Simulation summary

At the RPBE//rev-vdW-DF2 level, rock-salt NbC (remark: not checked against measurements) shows a harmonic-level free energy change on formation from the elements at 200 °C of -0.545 eV/atom, a harmonic-level free energy change on formation from the elements at 300 °C of -0.544 eV/atom and a harmonic-level free energy change on formation from the elements at 400 °C of -0.543 eV/atom.

At the rev-vdW-DF2 level, tantalum fluoride (TaF5) (space group C2/m, no. 12) (remark: not checked against measurements; has imaginary modes) shows a harmonic ΔG of formation from Ta(s) + F2(g) at 200 °C and 1 bar F2 of -2.968 eV/atom, a harmonic ΔG of formation from Ta(s) + F2(g) at 300 °C and 1 bar F2 of -2.905 eV/atom and a harmonic ΔG of formation from Ta(s) + F2(g) at 400 °C and 1 bar F2 of -2.842 eV/atom.

At the rev-vdW-DF2 level, 3R-ZrCl2 (remark: not checked against measurements) shows a harmonic ΔG of formation from Zr(s) + Cl2(g) at 200 °C and 1 bar Cl2 of -1.566 eV/atom, a harmonic ΔG of formation from Zr(s) + Cl2(g) at 300 °C and 1 bar Cl2 of -1.506 eV/atom and a harmonic ΔG of formation from Zr(s) + Cl2(g) at 400 °C and 1 bar Cl2 of -1.446 eV/atom.

At the r2SCAN+rVV10//rev-vdW-DF2 level, sigma-phase Nb2Al (remark: not checked against measurements) shows a harmonic-level free energy change on formation from the elements at 200 °C of -0.318 eV/atom, a harmonic-level free energy change on formation from the elements at 300 °C of -0.313 eV/atom and a harmonic-level free energy change on formation from the elements at 400 °C of -0.307 eV/atom.

According to rev-vdW-DF2, intermetallic Ni3Al4 (space group Ia-3d, no. 230) (remark: not checked against measurements) has a harmonic-level free energy change on formation from the elements at 200 °C of -0.616 eV/atom, a harmonic-level free energy change on formation from the elements at 300 °C of -0.612 eV/atom and a harmonic-level free energy change on formation from the elements at 400 °C of -0.608 eV/atom.

At the RPBE//rev-vdW-DF2 level, vanadium fluoride (VF3) (space group R-3c, no. 167) (remark: not checked against measurements; open d shells are described poorly without a U) shows a harmonic ΔG of formation from V(s) + F2(g) at 200 °C and 1 bar F2 of -2.463 eV/atom, a harmonic ΔG of formation from V(s) + F2(g) at 300 °C and 1 bar F2 of -2.401 eV/atom and a harmonic ΔG of formation from V(s) + F2(g) at 400 °C and 1 bar F2 of -2.340 eV/atom.

At the RPBE//rev-vdW-DF2 level, nickel phosphide (Ni12P5) (space group I4/m, no. 87) (remark: not checked against measurements; has imaginary modes) shows a harmonic Gibbs free energy of formation at 200 °C from solid Ni and black phosphorus of -0.476 eV/atom, a harmonic Gibbs free energy of formation at 300 °C from solid Ni and black phosphorus of -0.479 eV/atom and a harmonic Gibbs free energy of formation at 400 °C from solid Ni and black phosphorus of -0.483 eV/atom.

At the RPBE//rev-vdW-DF2 level, titanium nitride (TiN) (remark: not checked against measurements) shows a harmonic ΔG of formation from Ti(s) + N2(g) at 200 °C and 1 bar N2 of -1.282 eV/atom, a harmonic ΔG of formation from Ti(s) + N2(g) at 300 °C and 1 bar N2 of -1.234 eV/atom and a harmonic ΔG of formation from Ti(s) + N2(g) at 400 °C and 1 bar N2 of -1.185 eV/atom.

According to rev-vdW-DF2, zirconium phosphide (ZrP2) (space group Pnma, no. 62) (remark: not checked against measurements) has a harmonic Gibbs free energy of formation at 200 °C from solid Zr and black phosphorus of -1.029 eV/atom, a harmonic Gibbs free energy of formation at 300 °C from solid Zr and black phosphorus of -1.024 eV/atom and a harmonic Gibbs free energy of formation at 400 °C from solid Zr and black phosphorus of -1.019 eV/atom.

At the rev-vdW-DF2 level, scandium phosphide (Sc3P2) (space group Pnma, no. 62) (remark: not checked against measurements) shows a harmonic Gibbs free energy of formation at 200 °C from solid Sc and black phosphorus of -1.329 eV/atom, a harmonic Gibbs free energy of formation at 300 °C from solid Sc and black phosphorus of -1.324 eV/atom and a harmonic Gibbs free energy of formation at 400 °C from solid Sc and black phosphorus of -1.320 eV/atom.

At the optB88-vdW//rev-vdW-DF2 level, platinum iodide (PtI3) (space group C2/c, no. 15) (remark: not checked against measurements) shows a harmonic ΔG of formation from Pt(s) + I2(g) at 200 °C and 1 bar I2 of -0.186 eV/atom, a harmonic ΔG of formation from Pt(s) + I2(g) at 300 °C and 1 bar I2 of -0.126 eV/atom and a harmonic ΔG of formation from Pt(s) + I2(g) at 400 °C and 1 bar I2 of -0.068 eV/atom.

At the RPBE//rev-vdW-DF2 level, Pt6Si5 (space group P21/m) (remark: not checked against measurements) shows a harmonic-level free energy change on formation from the elements at 200 °C of -0.669 eV/atom, a harmonic-level free energy change on formation from the elements at 300 °C of -0.670 eV/atom and a harmonic-level free energy change on formation from the elements at 400 °C of -0.672 eV/atom.

At the optB88-vdW//rev-vdW-DF2 level, platinum phosphide (Pt5P2) (space group C2/c, no. 15) (remark: not checked against measurements) shows a harmonic Gibbs free energy of formation at 200 °C from solid Pt and black phosphorus of -0.357 eV/atom, a harmonic Gibbs free energy of formation at 300 °C from solid Pt and black phosphorus of -0.356 eV/atom and a harmonic Gibbs free energy of formation at 400 °C from solid Pt and black phosphorus of -0.355 eV/atom.

According to RPBE//rev-vdW-DF2, 3C-SiC (space group F-43m, no. 216) (remark: not checked against measurements) has a harmonic-level free energy change on formation from the elements at 200 °C of -0.168 eV/atom, a harmonic-level free energy change on formation from the elements at 300 °C of -0.164 eV/atom and a harmonic-level free energy change on formation from the elements at 400 °C of -0.160 eV/atom.

According to RPBE//rev-vdW-DF2, γ-brass Rh2Zn11 (remark: not checked against measurements) has a harmonic-level free energy change on formation from the elements at 200 °C of -0.226 eV/atom, a harmonic-level free energy change on formation from the elements at 300 °C of -0.224 eV/atom and a harmonic-level free energy change on formation from the elements at 400 °C of -0.221 eV/atom.

At the RPBE//rev-vdW-DF2 level, zinc-blende BP (space group F-43m, no. 216) (remark: not checked against measurements) shows a ΔGf at T = 200 °C (harmonic, reference states: α-B, black P) of -0.398 eV/atom, a ΔGf at T = 300 °C (harmonic, reference states: α-B, black P) of -0.392 eV/atom and a ΔGf at T = 400 °C (harmonic, reference states: α-B, black P) of -0.387 eV/atom.

At the r2SCAN+rVV10//rev-vdW-DF2 level, NiB (space group Cmcm) (remark: not checked against measurements) shows a harmonic-level free energy change on formation from the elements at 200 °C of -0.272 eV/atom, a harmonic-level free energy change on formation from the elements at 300 °C of -0.275 eV/atom and a harmonic-level free energy change on formation from the elements at 400 °C of -0.277 eV/atom.

According to r2SCAN+rVV10//rev-vdW-DF2, intermetallic Zr2Zn (space group I4/mmm, no. 139) (remark: not checked against measurements; has imaginary modes) has a harmonic-level free energy change on formation from the elements at 200 °C of -0.206 eV/atom, a harmonic-level free energy change on formation from the elements at 300 °C of -0.206 eV/atom and a harmonic-level free energy change on formation from the elements at 400 °C of -0.205 eV/atom.

According to optB88-vdW//rev-vdW-DF2, platinum fluoride (PtF4) (space group Fdd2, no. 43) (remark: not checked against measurements; has imaginary modes) has a harmonic ΔG of formation from Pt(s) + F2(g) at 200 °C and 1 bar F2 of -1.043 eV/atom, a harmonic ΔG of formation from Pt(s) + F2(g) at 300 °C and 1 bar F2 of -0.978 eV/atom and a harmonic ΔG of formation from Pt(s) + F2(g) at 400 °C and 1 bar F2 of -0.914 eV/atom.

At the optB88-vdW//rev-vdW-DF2 level, L12 Pt3Zn (remark: not checked against measurements) shows a harmonic-level free energy change on formation from the elements at 200 °C of -0.314 eV/atom, a harmonic-level free energy change on formation from the elements at 300 °C of -0.313 eV/atom and a harmonic-level free energy change on formation from the elements at 400 °C of -0.312 eV/atom.

According to rev-vdW-DF2, niobium phosphide (NbP2) (space group C2/m, no. 12) (remark: not checked against measurements) has a harmonic Gibbs free energy of formation at 200 °C from solid Nb and black phosphorus of -0.712 eV/atom, a harmonic Gibbs free energy of formation at 300 °C from solid Nb and black phosphorus of -0.705 eV/atom and a harmonic Gibbs free energy of formation at 400 °C from solid Nb and black phosphorus of -0.698 eV/atom.

According to RPBE//rev-vdW-DF2, hP12-WB2 (space group P6_3/mmc, no. 194) (remark: not checked against measurements) has a harmonic-level free energy change on formation from the elements at 200 °C of -0.336 eV/atom, a harmonic-level free energy change on formation from the elements at 300 °C of -0.337 eV/atom and a harmonic-level free energy change on formation from the elements at 400 °C of -0.338 eV/atom.

According to optB88-vdW//rev-vdW-DF2, Nb3B2 (space group P4/mbm) (remark: not checked against measurements) has a harmonic-level free energy change on formation from the elements at 200 °C of -0.609 eV/atom, a harmonic-level free energy change on formation from the elements at 300 °C of -0.604 eV/atom and a harmonic-level free energy change on formation from the elements at 400 °C of -0.599 eV/atom.

At the optB88-vdW//rev-vdW-DF2 level, intermetallic Pt2Al3 (space group P-3m1, no. 164) (remark: not checked against measurements) shows a harmonic-level free energy change on formation from the elements at 200 °C of -1.008 eV/atom, a harmonic-level free energy change on formation from the elements at 300 °C of -1.004 eV/atom and a harmonic-level free energy change on formation from the elements at 400 °C of -1.001 eV/atom.

According to r2SCAN+rVV10//rev-vdW-DF2, baddeleyite-type HfO2 (remark: not checked against measurements) has a harmonic ΔG of formation from Hf(s) + O2(g) at 200 °C and 1 bar O2 of -3.544 eV/atom, a harmonic ΔG of formation from Hf(s) + O2(g) at 300 °C and 1 bar O2 of -3.480 eV/atom and a harmonic ΔG of formation from Hf(s) + O2(g) at 400 °C and 1 bar O2 of -3.417 eV/atom.

At the rev-vdW-DF2 level, zirconium phosphide (Zr7P4) (space group C2/m, no. 12) (remark: not checked against measurements) shows a harmonic Gibbs free energy of formation at 200 °C from solid Zr and black phosphorus of -1.195 eV/atom, a harmonic Gibbs free energy of formation at 300 °C from solid Zr and black phosphorus of -1.188 eV/atom and a harmonic Gibbs free energy of formation at 400 °C from solid Zr and black phosphorus of -1.182 eV/atom.

At the rev-vdW-DF2 level, brookite TiO2 (space group Pbca, no. 61) (remark: not checked against measurements) shows a harmonic ΔG of formation from Ti(s) + O2(g) at 200 °C and 1 bar O2 of -2.897 eV/atom, a harmonic ΔG of formation from Ti(s) + O2(g) at 300 °C and 1 bar O2 of -2.835 eV/atom and a harmonic ΔG of formation from Ti(s) + O2(g) at 400 °C and 1 bar O2 of -2.773 eV/atom.

According to RPBE//rev-vdW-DF2, NbO2 (space group I41/a) (remark: not checked against measurements) has a harmonic ΔG of formation from Nb(s) + O2(g) at 200 °C and 1 bar O2 of -2.035 eV/atom, a harmonic ΔG of formation from Nb(s) + O2(g) at 300 °C and 1 bar O2 of -1.972 eV/atom and a harmonic ΔG of formation from Nb(s) + O2(g) at 400 °C and 1 bar O2 of -1.910 eV/atom.

According to RPBE//rev-vdW-DF2, NbF5 (space group C2/m) (remark: not checked against measurements; has imaginary modes) has a harmonic ΔG of formation from Nb(s) + F2(g) at 200 °C and 1 bar F2 of -2.695 eV/atom, a harmonic ΔG of formation from Nb(s) + F2(g) at 300 °C and 1 bar F2 of -2.632 eV/atom and a harmonic ΔG of formation from Nb(s) + F2(g) at 400 °C and 1 bar F2 of -2.570 eV/atom.

According to r2SCAN+rVV10//rev-vdW-DF2, Ni2In-type Zr2Al (remark: not checked against measurements) has a harmonic-level free energy change on formation from the elements at 200 °C of -0.385 eV/atom, a harmonic-level free energy change on formation from the elements at 300 °C of -0.380 eV/atom and a harmonic-level free energy change on formation from the elements at 400 °C of -0.376 eV/atom.

At the RPBE//rev-vdW-DF2 level, palladium bromide (PdBr2) (space group C2/c, no. 15) (remark: not checked against measurements; counts from a falsely ferromagnetic state of an element; has imaginary modes) shows a harmonic ΔG of formation from Pd(s) + Br2(g) at 200 °C and 1 bar Br2 of -0.059 eV/atom, a harmonic ΔG of formation from Pd(s) + Br2(g) at 300 °C and 1 bar Br2 of -0.008 eV/atom and a harmonic ΔG of formation from Pd(s) + Br2(g) at 400 °C and 1 bar Br2 of 0.042 eV/atom.

According to optB88-vdW//rev-vdW-DF2, intermetallic TiZn16 (space group Cmcm, no. 63) (remark: not checked against measurements) has a harmonic-level free energy change on formation from the elements at 200 °C of -0.047 eV/atom, a harmonic-level free energy change on formation from the elements at 300 °C of -0.045 eV/atom and a harmonic-level free energy change on formation from the elements at 400 °C of -0.043 eV/atom.